Crystal, System, Method, Remark, ⁷¹Ga quadrupolar coupling constant C_Q [MHz], EFG asymmetry parameter η
low-density a-InGaZnO4 (ρ = 5.53 g/cm³), "Ga atom (bonded to 4 O; 3.23 Å from the defect) at interstitial H (charge -1; as a hydroxyl; nearest metals In at 2.5 Å, Ga at 2.5 Å, Ga at 2.6 Å, Zn at 2.6 Å and In at 3.1 Å)", r2SCAN, "such values missed their lab check; a learned potential made the glass; metals trap two of the electrons, and in HSE06 such forms are almost never as stable as charge +1; includes a lasting rearrangement of the glass", 10.1, 0.37